Simulation summary

formula, space group, case, functional, remark, density of states within about 0.4 eV of the Fermi level [states/eV per atom]
PbGe9, Cm, -, GFN1-xTB (tight binding), -, 0.107
TiZrPTe2, -, sheet, DFT (PBE), -, 0.441
MgCu2-type SrPt2, -, "Y replacing Sr, 1-in-8 replacement", DFT (r2SCAN), -, 0.550
ZrTiSi2, Pm, "Ta replacing Ti (site 3 of 4), doped with 25% tantalum", SCAN, "doubtful: the average over energy may be far from the value at the Fermi level itself, and can even change the other way", 0.348